Calculations on SrMg₂Ge₂ (I4/mmm, no. 139) with r2SCAN yield a formation energy per atom of -0.5 eV atom⁻¹.